ordered GeSe$_{0.75}$S$_{0.25}$ (space group P$\bar{1}$), interstitial K, ordered alloy; HSE (remark: the guest may have taken a host atom's site; this charge state isn't settled); shortest K–S separation, defect charge -1 2.95 Å